Simulation summary

Within PBEsol+SOC, FeC₂N₂SeS (Cm) (remark: not the ground state; doubtful: it includes the strain energy of another functional's geometry) is found to have a ΔE_mix vs. C2/m FeC₂N₂S₂ and C2/m FeC₂N₂Se₂ of 1.598 meV atom⁻¹.